DFT results

1. 27R-carborundum: HSEsol computed minimum vertical band gap 4.157 eV [measured: SiC (cubic, F-43m): smallest direct gap = 6.0 eV (300 K)]
2. Ir6Zn3ZrAl2 (Immm): PET-OMat-S (machine-learned potential) minimum optical phonon frequency ω_min at the Γ point (imaginary modes negative) 77.20 cm-1
3. CrMn2Ni (P4/mmm), +1.5% uniaxial strain parallel to [100]: optB88-vdW (remark: doubtful) electronic DOS in a window of about ±0.2 eV centered on the Fermi energy 0.967 states/eV per atom, average electron speed at the Fermi level 2.212 10⁵ m/s, spin polarisation near the Fermi level -19.78 %, highest spin moment of any atom 3.110 μ_B
4. bismuth tetratitanate (C2/m), ε_biax = +2% in the (001) plane: DFT (r2SCAN) strain energy Es 8.340 meV per atom, mean in-plane stress σ∥ (positive = tensile) 5.386 GPa